Relaxed structures from a DFT study of these cases:
- C on Si's site with added H near the interface of SiO2 on Si(001) (model 3)
- C on Si's site near the interface of SiO2 on Si(001) (model 3)

They can include metastable forms and reference structures, such as a clean host or a free molecule. Learned potentials proposed many of the starting structures, and made any amorphous part.

A periodic cell (CH7O69Si132, net moment 1 μB), relaxed in r2SCAN:
209
Lattice="10.8886 0 0 0 10.8886 0 0.5359 0.1607 30.0152" pbc="T T T"
O 2.8 8.216 0.146
O 8.307 2.726 0.241
Si 4.398 4.121 0.628
Si 1.646 7.121 0.597
Si 3.924 9.336 0.619
Si 1.282 1.315 0.712
Si 9.139 9.123 0.75
Si 7.242 1.579 0.772
Si 9.418 3.8 0.829
Si 7.443 7.405 0.772
Si 2.811 5.432 1.841
Si 5.566 8.238 1.946
Si 2.825 0.062 1.967
Si 8.31 5.545 1.973
Si 0.086 8.229 1.974
Si 5.671 2.795 2.061
Si 8.296 10.87 2.101
Si 10.919 2.643 2.173
Si 4.216 1.418 3.332
Si 1.474 4.117 3.32
Si 4.205 6.794 3.263
Si 6.966 4.198 3.413
Si 9.7 6.819 3.382
Si 1.446 9.601 3.351
Si 6.828 9.599 3.413
Si 9.618 1.3 3.527
Si 2.841 8.188 4.644
Si 2.843 2.774 4.697
Si 0.15 5.465 4.741
Si 5.537 5.511 4.737
Si 8.266 8.202 4.697
Si 5.522 0.079 4.771
Si 8.281 2.774 4.771
Si 0.135 10.883 4.826
Si 1.493 1.417 6.103
Si 6.902 1.432 6.123
Si 4.181 4.138 6.091
Si 9.668 4.115 6.113
Si 1.5 6.853 6.073
Si 6.909 6.873 6.098
Si 9.614 9.532 6.121
Si 4.161 9.562 6.07
Si 8.278 5.486 7.436
Si 11.002 8.182 7.449
Si 2.829 0.039 7.456
Si 8.273 0.05 7.467
Si 5.547 2.797 7.462
Si 11.019 2.757 7.482
Si 2.826 5.499 7.47
Si 5.545 8.25 7.459
Si 4.188 1.429 8.797
Si 9.648 1.395 8.842
Si 6.926 4.141 8.823
Si 9.639 6.828 8.808
Si 4.193 6.875 8.82
Si 1.456 9.565 8.81
Si 1.465 4.13 8.853
Si 6.891 9.622 8.85
Si 8.271 8.204 10.138
Si 5.541 0.15 10.208
Si 2.863 2.776 10.19
Si 8.282 2.771 10.192
Si 5.569 5.519 10.165
Si 10.949 5.461 10.209
Si 2.819 8.231 10.187
Si 11.009 10.912 10.201
Si 1.508 1.404 11.535
Si 4.231 4.164 11.543
Si 1.45 6.821 11.517
Si 6.927 6.869 11.536
Si 9.6 9.542 11.519
Si 4.17 9.661 11.517
Si 6.875 1.535 11.622
Si 9.574 4.124 11.623
Si 5.556 8.297 12.801
Si 8.191 10.9 12.836
Si 11.038 2.751 12.875
Si 2.855 5.499 12.879
Si 10.909 8.098 12.857
Si 2.875 0.108 12.968
Si 8.085 5.413 13.006
Si 5.669 3.081 13.065
Si 9.647 1.298 14.087
C 6.736 4.461 14.061
Si 4.247 6.945 14.148
Si 1.438 9.45 14.136
Si 1.57 4.056 14.247
Si 9.6 6.729 14.34
Si 6.899 9.541 14.273
Si 4.321 1.508 14.371
H 7.354 3.818 14.739
Si 5.797 5.654 15.325
Si 10.9 10.737 15.422
Si 2.825 8.205 15.526
Si 11.121 5.387 15.619
Si 8.269 8.173 15.65
Si 5.627 10.936 15.7
Si 8.641 2.464 15.785
Si 3.078 2.943 15.752
O 1.092 0.875 16.11
Si 4.319 4.6 16.709
Si 10.264 3.65 16.926
Si 1.868 6.546 16.882
Si 4.035 9.645 16.882
Si 9.44 9.687 16.943
Si 7.328 1.038 17.058
Si 6.894 6.995 17.143
Si 0.933 1.968 17.294
O 2.465 2.522 17.271
O 3.173 5.636 17.305
O 8.338 10.736 17.584
H 3.144 10.542 17.669
O 5.184 4.004 17.952
O 10.139 8.917 18.207
O 6.791 1.907 18.334
H 9.875 3.999 18.303
O 1.169 7.073 18.261
Si 5.388 8.444 18.321
O 0.404 1.146 18.584
Si 6.356 3.379 18.856
O 7.638 4.38 18.92
O 9.584 6.4 18.924
Si 10.696 7.59 18.96
Si 8.008 5.97 19.084
O 6.037 9.708 19.189
O 4.751 7.452 19.476
Si 10.943 1.149 20.158
O 5.742 3.207 20.324
O 9.344 1.057 20.466
O 11.086 8.035 20.466
O 4.751 0.771 20.646
Si 5.677 10.336 20.649
O 0.63 2.526 20.745
O 7.707 6.307 20.665
O 0.729 10.691 20.772
O 3.219 2.835 21.043
Si 4.543 7.628 21.081
Si 4.724 2.301 21.184
O 7.059 10.769 21.344
O 1.599 4.89 21.414
O 3.027 7.2 21.449
Si 10.966 9.347 21.407
O 4.869 9.176 21.457
Si 8.613 0.145 21.604
Si 1.767 3.271 21.61
O 9.381 9.609 21.648
O 5.518 6.676 21.94
Si 7.01 6.093 22.123
Si 2.346 6.012 22.31
O 6.979 4.533 22.584
O 5.265 2.456 22.706
O 0.815 9.092 22.812
O 8.766 0.883 23.026
O 1.515 2.79 23.128
O 3.509 5.202 23.095
O 7.715 6.933 23.321
O 1.378 6.626 23.444
Si 6.228 3.458 23.548
H 1.966 3.224 23.86
Si 0.677 7.981 23.973
O 10.028 7.652 24.241
O 7.26 2.542 24.387
Si 8.124 1.178 24.471
O 5.352 4.285 24.634
Si 3.954 5.085 24.635
Si 8.569 7.176 24.675
O 7.202 10.795 24.921
O 2.763 4.213 25.32
O 4.109 6.543 25.302
O 1.333 8.528 25.327
O 9.358 1.419 25.489
O 8.672 5.778 25.506
O 7.962 8.347 25.631
O 5.449 8.824 25.717
H 2.808 10.531 25.816
Si 6.899 9.542 25.913
O 0.774 2.699 26.161
Si 4.569 7.638 26.407
Si 2.142 9.381 26.437
Si 10.172 2.222 26.624
Si 2.054 3.568 26.622
O 9.353 3.585 26.969
Si 8.97 5.166 26.977
O 3.263 8.355 27.047
O 3.14 2.609 27.333
O 5.313 4.146 27.415
O 6.946 10.164 27.42
O 5.435 6.824 27.52
O 1.658 4.774 27.614
O 10.204 6.012 27.638
O 1.117 9.933 27.568
O 5.398 1.439 27.727
O 10.367 1.172 27.851
O 7.629 5.344 27.858
Si 4.592 2.811 28.009
Si 6.042 5.437 28.102
Si 6.166 0.219 28.484
Si 0.579 5.534 28.545
Si 11.04 10.762 28.569
O 9.925 9.753 29.187
O 1.359 6.746 29.282
O 5.097 10.19 29.289
H 7.691 7.329 29.353
O 7.215 0.919 29.49
O 4.436 3.105 29.597
O 10.883 4.475 29.607
H 2.341 2.431 29.747
O 5.761 5.363 29.704
O 0.972 0.36 29.871

A periodic cell (CH7O69Si132, net moment 1 μB), relaxed in r2SCAN:
209
Lattice="10.8886 0 0 0 10.8886 0 0.5359 0.1607 30.0152" pbc="T T T"
O 2.814 8.2 0.159
O 8.319 2.712 0.253
Si 4.417 4.11 0.635
Si 1.663 7.104 0.613
Si 3.935 9.322 0.634
Si 1.294 1.296 0.721
Si 7.252 1.566 0.784
Si 9.433 3.781 0.843
Si 7.46 7.387 0.783
Si 9.153 9.11 0.76
Si 2.829 5.415 1.853
Si 2.834 0.043 1.983
Si 8.326 5.526 1.987
Si 0.101 8.213 1.985
Si 5.581 8.219 1.955
Si 5.684 2.78 2.073
Si 8.306 10.854 2.112
Si 0.042 2.619 2.186
Si 4.23 1.398 3.343
Si 1.492 4.094 3.327
Si 4.223 6.772 3.276
Si 6.985 4.175 3.428
Si 9.718 6.8 3.394
Si 1.461 9.578 3.367
Si 6.843 9.577 3.423
Si 9.631 1.278 3.541
Si 2.858 2.753 4.707
Si 0.169 5.442 4.75
Si 5.555 5.486 4.749
Si 2.857 8.164 4.658
Si 8.281 8.18 4.708
Si 5.537 0.055 4.781
Si 8.297 2.748 4.792
Si 0.148 10.86 4.839
Si 1.509 1.394 6.112
Si 6.914 1.4 6.142
Si 4.201 4.112 6.103
Si 9.693 4.091 6.126
Si 1.519 6.826 6.087
Si 6.929 6.846 6.108
Si 4.18 9.536 6.084
Si 9.629 9.507 6.132
Si 8.299 5.46 7.447
Si 0.155 2.734 7.499
Si 5.559 2.766 7.478
Si 2.849 5.472 7.483
Si 5.564 8.217 7.47
Si 11.016 8.157 7.458
Si 2.845 10.905 7.463
Si 8.287 10.903 7.486
Si 4.2 1.394 8.818
Si 9.657 1.376 8.848
Si 6.946 4.112 8.829
Si 4.215 6.845 8.837
Si 9.661 6.802 8.821
Si 1.469 9.545 8.812
Si 1.503 4.099 8.87
Si 6.912 9.57 8.87
Si 5.558 0.1 10.211
Si 8.292 2.745 10.207
Si 2.897 2.751 10.23
Si 10.982 5.435 10.208
Si 5.596 5.483 10.179
Si 8.285 8.147 10.175
Si 2.833 8.212 10.185
Si 11.017 10.894 10.199
Si 1.506 1.374 11.548
Si 1.485 6.795 11.514
Si 9.623 9.521 11.52
Si 4.189 9.619 11.528
Si 6.887 1.478 11.622
Si 4.306 4.119 11.588
Si 9.607 4.105 11.615
Si 6.955 6.786 11.588
Si 10.929 8.079 12.839
Si 5.572 8.238 12.805
Si 8.21 10.876 12.847
Si 11.031 2.74 12.89
Si 2.911 5.482 12.863
Si 2.887 0.094 12.958
Si 5.748 2.995 13.13
Si 8.136 5.309 13.073
Si 9.586 1.345 14.109
Si 1.462 9.436 14.101
Si 1.581 4.087 14.204
C 6.945 4.211 14.2
Si 4.337 6.844 14.177
Si 9.607 6.753 14.333
Si 6.874 9.525 14.261
Si 4.266 1.505 14.403
Si 5.903 5.493 15.396
Si 10.899 10.745 15.363
Si 2.862 8.165 15.482
Si 7.951 3.135 15.576
Si 11.128 5.413 15.57
Si 8.233 8.175 15.651
Si 5.559 10.9 15.675
Si 3.007 2.992 15.776
O 1.094 0.827 16.128
Si 10.036 3.653 16.623
H 7.295 3.993 16.659
Si 4.304 4.595 16.788
Si 7.226 1.196 16.866
Si 1.852 6.568 16.853
Si 4.014 9.601 16.892
Si 9.4 9.761 16.861
Si 0.735 2.007 17.181
O 2.215 2.688 17.236
Si 6.902 6.965 17.164
O 8.401 0.122 17.292
O 3.167 5.682 17.311
H 3.103 10.499 17.656
H 9.67 4.026 18.009
O 5.093 4.049 18.105
O 6.787 1.966 18.242
O 1.107 7.197 18.163
O 10.005 9.006 18.195
Si 5.39 8.427 18.331
O 11.1 1.277 18.522
Si 6.349 3.394 18.882
O 9.578 6.442 18.919
Si 10.641 7.677 18.904
O 7.617 4.406 19.034
Si 8.012 5.992 19.127
O 6.04 9.7 19.192
O 4.766 7.433 19.489
Si 10.873 1.23 20.116
O 5.797 3.105 20.355
O 11.076 8.112 20.399
O 9.291 1.142 20.496
O 4.699 0.734 20.673
O 0.628 2.575 20.7
O 7.734 6.36 20.707
Si 5.667 10.327 20.655
O 0.683 10.76 20.685
O 3.228 2.855 21.025
Si 4.553 7.61 21.092
Si 4.713 2.272 21.199
Si 10.948 9.415 21.348
O 7.034 10.805 21.348
O 1.598 4.912 21.395
O 3.029 7.212 21.447
O 4.896 9.152 21.472
Si 8.586 0.188 21.613
Si 1.768 3.292 21.579
O 9.365 9.659 21.61
O 5.511 6.643 21.953
Si 7.014 6.091 22.145
Si 2.325 6.035 22.303
O 6.983 4.524 22.587
O 5.233 2.452 22.729
O 0.806 9.15 22.75
O 8.744 0.885 23.053
O 1.505 2.798 23.092
O 3.468 5.221 23.11
O 1.334 6.673 23.403
O 7.699 6.929 23.355
Si 6.211 3.458 23.551
H 1.968 3.211 23.828
Si 0.663 8.048 23.922
O 10.011 7.743 24.215
O 7.232 2.544 24.406
Si 8.1 1.182 24.495
O 5.341 4.307 24.625
Si 3.935 5.091 24.64
Si 8.583 7.203 24.683
O 7.183 10.796 24.944
O 2.76 4.199 25.326
O 4.086 6.546 25.314
O 1.349 8.595 25.262
O 9.332 1.428 25.515
O 8.745 5.806 25.507
O 7.954 8.347 25.656
O 5.437 8.821 25.739
H 2.826 10.567 25.845
Si 6.888 9.539 25.933
O 0.769 2.684 26.169
Si 4.545 7.639 26.419
Si 2.135 9.408 26.419
Si 10.163 2.227 26.64
Si 2.049 3.558 26.627
O 9.361 3.602 26.983
Si 8.982 5.184 26.983
O 3.232 8.361 27.039
O 3.134 2.604 27.348
O 5.308 4.14 27.417
O 6.943 10.156 27.441
O 5.397 6.822 27.541
O 1.087 9.938 27.54
O 1.646 4.769 27.61
O 5.396 1.433 27.737
O 10.199 6.02 27.687
O 7.615 5.367 27.821
O 10.355 1.181 27.872
Si 4.59 2.806 28.015
Si 6.032 5.436 28.099
Si 6.164 0.216 28.499
Si 0.585 5.523 28.565
Si 11.037 10.763 28.568
O 9.932 9.75 29.2
O 1.377 6.726 29.301
O 5.097 10.188 29.307
H 7.712 7.305 29.365
O 7.216 0.915 29.502
O 4.446 3.098 29.605
O 10.905 4.452 29.625
O 5.781 5.348 29.706
H 2.363 2.425 29.775
O 0.997 0.349 29.857

A periodic cell (CH7O69Si132, net moment 1 μB), relaxed in r2SCAN:
209
Lattice="10.8886 0 0 0 10.8886 0 0.5359 0.1607 30.0152" pbc="T T T"
O 8.347 2.676 0.244
O 2.837 8.162 0.153
Si 4.419 4.096 0.638
Si 1.681 7.074 0.612
Si 3.953 9.286 0.63
Si 1.309 1.25 0.721
Si 9.158 9.073 0.74
Si 7.267 1.542 0.772
Si 9.464 3.742 0.83
Si 7.477 7.342 0.766
Si 2.84 5.385 1.857
Si 5.601 8.174 1.939
Si 8.35 5.482 1.968
Si 0.111 8.178 1.968
Si 2.851 10.886 1.978
Si 5.698 2.748 2.055
Si 8.315 10.813 2.092
Si 0.07 2.584 2.177
Si 4.256 1.351 3.326
Si 1.517 4.048 3.324
Si 4.249 6.728 3.267
Si 7.015 4.121 3.408
Si 9.741 6.751 3.375
Si 1.48 9.526 3.354
Si 6.866 9.526 3.407
Si 9.657 1.223 3.514
Si 2.877 8.11 4.644
Si 2.885 2.698 4.692
Si 0.187 5.39 4.736
Si 5.584 5.426 4.724
Si 8.303 8.122 4.687
Si 8.325 2.685 4.767
Si 0.167 10.804 4.82
Si 5.558 10.888 4.762
Si 1.536 1.33 6.087
Si 6.948 1.332 6.117
Si 9.72 4.022 6.103
Si 4.235 4.05 6.08
Si 1.543 6.765 6.071
Si 6.959 6.774 6.082
Si 9.656 9.441 6.109
Si 4.205 9.476 6.063
Si 5.594 2.698 7.448
Si 8.328 5.385 7.421
Si 0.151 8.091 7.44
Si 5.583 8.133 7.434
Si 2.866 10.839 7.44
Si 0.188 2.666 7.474
Si 2.881 5.406 7.456
Si 8.31 10.824 7.463
Si 4.237 1.323 8.778
Si 9.691 1.296 8.81
Si 1.552 4.023 8.841
Si 6.972 4.042 8.805
Si 9.695 6.714 8.794
Si 4.234 6.777 8.819
Si 1.498 9.474 8.793
Si 6.941 9.457 8.829
Si 5.569 10.863 10.139
Si 2.951 2.678 10.202
Si 8.329 2.663 10.159
Si 5.61 5.407 10.154
Si 11.046 5.365 10.174
Si 8.302 8.028 10.152
Si 2.853 8.139 10.179
Si 11.044 10.816 10.172
Si 1.564 1.296 11.498
Si 6.929 1.314 11.498
Si 9.686 4.013 11.545
Si 1.528 6.714 11.528
Si 9.657 9.396 11.463
Si 4.212 9.541 11.521
Si 4.355 4.038 11.586
Si 6.967 6.671 11.59
Si 11.107 2.652 12.829
Si 10.938 7.991 12.84
Si 5.603 8.17 12.803
Si 8.251 10.746 12.751
Si 2.958 5.404 12.899
Si 5.819 2.776 12.996
Si 8.203 5.154 13.001
Si 2.893 10.906 12.952
Si 9.628 1.236 13.977
C 7.175 3.799 14.001
Si 1.415 9.4 14.12
Si 1.559 4.051 14.211
Si 4.255 6.919 14.21
Si 6.881 9.505 14.232
Si 9.555 6.678 14.313
Si 4.269 1.475 14.36
H 6.572 4.417 14.704
Si 8.271 2.681 15.175
Si 10.886 10.73 15.365
Si 2.786 8.163 15.544
Si 11.062 5.379 15.562
Si 8.245 8.189 15.631
Si 5.552 10.889 15.641
Si 3.042 3.023 15.76
Si 5.563 6.075 15.93
O 1.054 0.871 16.082
Si 9.956 3.608 16.585
Si 7.227 1.237 16.76
Si 1.706 6.566 16.903
Si 3.969 9.656 16.888
Si 9.364 9.806 16.867
Si 4.118 4.689 16.985
Si 0.731 2.033 17.166
O 2.237 2.664 17.207
O 8.348 0.148 17.295
Si 6.91 7.311 17.366
O 2.835 5.565 17.546
H 3.054 10.624 17.555
H 9.429 3.975 17.914
O 6.759 2.142 18.038
O 0.979 7.332 18.14
O 4.917 4.047 18.25
O 9.861 9.071 18.255
Si 5.36 8.68 18.449
O 11.104 1.294 18.512
Si 6.281 3.443 18.867
O 7.48 4.542 18.931
O 9.524 6.474 18.936
Si 10.536 7.752 18.936
Si 7.946 6.091 19.164
O 5.912 9.973 19.309
O 4.776 7.616 19.571
Si 10.882 1.3 20.109
O 5.897 3.01 20.362
O 10.986 8.177 20.43
O 9.302 1.263 20.523
O 0.685 2.649 20.636
O 0.655 10.822 20.699
O 7.735 6.382 20.761
Si 5.613 10.471 20.824
O 4.566 0.805 20.905
O 3.281 3.065 20.969
Si 4.575 7.709 21.182
Si 4.705 2.381 21.25
O 1.578 5.017 21.396
Si 10.892 9.493 21.367
O 7.004 11.001 21.428
Si 1.794 3.398 21.531
O 3.044 7.31 21.508
Si 8.575 0.328 21.645
O 4.962 9.222 21.634
O 9.313 9.776 21.627
O 5.515 6.684 21.999
Si 7.021 6.14 22.2
Si 2.319 6.116 22.325
O 7.01 4.575 22.643
O 5.183 2.608 22.782
O 0.757 9.22 22.761
O 1.551 2.843 23.027
O 8.765 1.008 23.092
O 3.45 5.278 23.127
O 1.323 6.746 23.421
O 7.718 6.987 23.391
Si 6.208 3.543 23.616
H 2.009 3.241 23.776
Si 0.662 8.123 23.942
O 10.022 7.808 24.279
Si 8.075 1.225 24.528
O 7.185 2.578 24.467
O 5.356 4.432 24.67
Si 3.909 5.139 24.659
Si 8.599 7.242 24.724
O 7.171 10.807 24.918
O 2.763 4.181 25.305
O 1.391 8.682 25.252
O 3.998 6.587 25.353
O 8.768 5.835 25.526
O 9.284 1.437 25.579
O 7.951 8.372 25.695
O 5.431 8.824 25.728
Si 6.873 9.559 25.924
H 2.855 10.643 25.892
O 0.752 2.673 26.156
Si 4.525 7.669 26.438
Si 2.155 9.475 26.436
Si 2.03 3.555 26.604
Si 10.153 2.239 26.671
O 9.371 3.625 27.006
Si 8.976 5.202 27.004
O 3.24 8.426 27.072
O 3.106 2.611 27.351
O 5.278 4.144 27.422
O 6.925 10.183 27.424
O 5.376 6.829 27.545
O 1.084 9.977 27.542
O 1.614 4.787 27.555
O 5.365 1.434 27.745
O 10.172 6.037 27.742
O 7.587 5.367 27.805
O 10.357 1.205 27.912
Si 4.561 2.809 28.02
Si 6.008 5.439 28.097
Si 6.149 0.222 28.497
Si 0.585 5.512 28.563
Si 11.022 10.765 28.584
O 9.92 9.728 29.18
O 1.4 6.697 29.298
H 7.728 7.264 29.348
O 5.104 10.172 29.307
O 7.217 0.915 29.483
O 4.422 3.097 29.61
O 10.943 4.41 29.613
H 2.374 2.34 29.737
O 5.772 5.341 29.707
O 0.963 0.306 29.901

A periodic cell (CH7O69Si132, charge +1), relaxed in r2SCAN:
209
Lattice="10.8886 0 0 0 10.8886 0 0.5359 0.1607 30.0152" pbc="T T T"
O 8.341 2.678 0.243
O 2.829 8.165 0.153
Si 4.414 4.098 0.625
Si 1.672 7.077 0.598
Si 3.945 9.29 0.618
Si 1.3 1.249 0.709
Si 9.148 9.076 0.727
Si 7.26 1.545 0.761
Si 9.46 3.745 0.819
Si 7.467 7.343 0.755
Si 2.833 5.388 1.85
Si 5.593 8.176 1.931
Si 5.691 2.751 2.049
Si 8.341 5.484 1.961
Si 0.101 8.182 1.96
Si 2.843 10.89 1.971
Si 8.309 10.815 2.085
Si 0.066 2.586 2.17
Si 4.248 1.355 3.316
Si 1.509 4.054 3.313
Si 4.24 6.732 3.256
Si 1.471 9.53 3.341
Si 7.008 4.125 3.398
Si 9.732 6.755 3.364
Si 6.856 9.529 3.396
Si 9.648 1.23 3.504
Si 2.867 8.115 4.638
Si 2.877 2.703 4.685
Si 0.179 5.396 4.728
Si 5.576 5.433 4.717
Si 8.293 8.127 4.68
Si 8.317 2.69 4.764
Si 0.158 10.808 4.811
Si 5.549 10.894 4.755
Si 1.528 1.333 6.075
Si 6.938 1.335 6.11
Si 9.716 4.029 6.095
Si 4.229 4.054 6.069
Si 1.535 6.77 6.062
Si 6.952 6.778 6.073
Si 9.649 9.445 6.098
Si 4.197 9.48 6.054
Si 5.583 2.702 7.446
Si 2.875 5.413 7.449
Si 8.323 5.392 7.417
Si 0.143 8.099 7.437
Si 5.573 8.137 7.428
Si 2.855 10.843 7.436
Si 0.184 2.672 7.47
Si 8.3 10.826 7.46
Si 4.226 1.322 8.773
Si 9.689 1.295 8.797
Si 1.556 4.021 8.832
Si 6.965 4.048 8.791
Si 9.694 6.719 8.79
Si 4.225 6.784 8.811
Si 1.492 9.477 8.788
Si 6.94 9.453 8.821
Si 5.605 5.414 10.147
Si 5.553 10.854 10.133
Si 2.948 2.683 10.21
Si 8.32 2.669 10.152
Si 11.053 5.375 10.166
Si 8.294 8.028 10.156
Si 2.844 8.141 10.182
Si 11.036 10.825 10.177
Si 1.569 1.288 11.5
Si 6.937 1.295 11.47
Si 9.705 3.995 11.518
Si 1.536 6.707 11.532
Si 9.664 9.39 11.46
Si 4.214 9.524 11.522
Si 4.367 4.042 11.58
Si 6.966 6.659 11.587
Si 11.104 2.657 12.842
Si 10.935 7.984 12.847
Si 5.598 8.149 12.82
Si 8.234 10.741 12.757
Si 2.972 5.402 12.912
Si 5.845 2.798 13.012
Si 8.195 5.128 13.005
Si 2.904 10.906 12.958
C 7.339 3.642 13.81
Si 9.653 1.194 13.957
Si 1.432 9.385 14.115
Si 1.572 4.051 14.217
Si 6.877 9.488 14.24
Si 9.558 6.663 14.322
Si 4.272 6.896 14.25
Si 4.285 1.474 14.366
Si 8.261 2.692 15.143
H 6.614 5.027 15.393
Si 10.898 10.709 15.371
Si 2.791 8.163 15.546
Si 11.074 5.38 15.569
Si 8.231 8.169 15.642
Si 5.544 10.873 15.642
Si 3.045 3.024 15.773
Si 5.633 6.002 15.942
O 1.05 0.871 16.073
Si 9.957 3.604 16.559
Si 7.221 1.226 16.742
Si 1.711 6.577 16.916
Si 3.954 9.663 16.901
Si 9.364 9.79 16.869
Si 4.125 4.689 17.01
Si 0.723 2.026 17.168
O 2.227 2.663 17.207
O 8.353 0.147 17.263
Si 6.891 7.33 17.4
O 2.854 5.588 17.546
H 3.03 10.645 17.531
H 9.365 3.947 17.867
O 6.786 2.166 17.998
O 0.976 7.336 18.145
O 4.912 4.026 18.268
O 9.855 9.065 18.256
O 11.085 1.284 18.501
Si 5.345 8.697 18.469
Si 6.292 3.438 18.87
O 7.476 4.552 18.928
O 9.525 6.468 18.93
Si 10.533 7.748 18.948
Si 7.947 6.097 19.179
O 5.9 9.993 19.313
O 4.755 7.629 19.575
Si 10.887 1.301 20.108
O 5.923 2.972 20.356
O 10.981 8.178 20.435
O 9.31 1.275 20.53
O 0.712 2.65 20.601
O 0.659 10.82 20.691
O 7.745 6.385 20.772
Si 5.612 10.477 20.84
O 4.556 0.802 20.925
O 3.303 3.084 20.95
Si 4.57 7.71 21.193
Si 4.712 2.38 21.253
O 7.008 0.124 21.423
O 1.583 5.02 21.385
Si 10.893 9.498 21.373
Si 1.81 3.402 21.512
O 3.038 7.319 21.518
O 4.976 9.218 21.643
O 9.314 9.785 21.626
Si 8.578 0.339 21.651
O 5.512 6.673 21.986
Si 7.019 6.14 22.207
Si 2.313 6.118 22.326
O 7.015 4.575 22.643
O 5.184 2.619 22.781
O 0.758 9.223 22.764
O 1.565 2.831 23
O 8.763 1.016 23.097
O 3.444 5.281 23.126
O 1.307 6.742 23.416
O 7.702 6.995 23.398
Si 6.209 3.549 23.62
H 2.018 3.226 23.753
Si 0.654 8.121 23.942
O 10.011 7.815 24.273
Si 8.068 1.227 24.532
O 7.18 2.581 24.474
O 5.357 4.443 24.669
Si 3.905 5.141 24.658
Si 8.592 7.247 24.726
O 7.164 10.808 24.915
O 2.763 4.176 25.302
O 1.383 8.674 25.255
O 3.986 6.589 25.355
O 8.764 5.837 25.524
O 9.273 1.435 25.588
O 7.947 8.373 25.702
O 5.425 8.825 25.723
Si 6.867 9.56 25.92
H 2.843 10.644 25.881
O 0.744 2.674 26.148
Si 4.517 7.673 26.435
Si 2.149 9.476 26.429
Si 2.022 3.556 26.596
Si 10.147 2.242 26.67
O 9.368 3.629 27.011
Si 8.967 5.205 27.001
O 3.236 8.434 27.073
O 3.091 2.613 27.356
O 5.264 4.148 27.421
O 6.917 10.183 27.421
O 1.603 4.789 27.545
O 5.367 6.835 27.546
O 1.081 9.979 27.542
O 5.357 1.439 27.74
O 10.158 6.042 27.746
O 7.578 5.368 27.803
O 10.357 1.214 27.917
Si 4.55 2.811 28.014
Si 5.999 5.444 28.089
Si 6.14 0.226 28.486
Si 0.577 5.515 28.552
Si 11.017 10.768 28.576
O 9.911 9.732 29.173
O 1.393 6.701 29.29
H 7.716 7.262 29.339
O 5.095 10.18 29.303
O 7.206 0.917 29.48
O 4.416 3.095 29.608
O 10.944 4.417 29.613
H 2.366 2.34 29.727
O 5.766 5.345 29.703
O 0.953 0.3 29.904
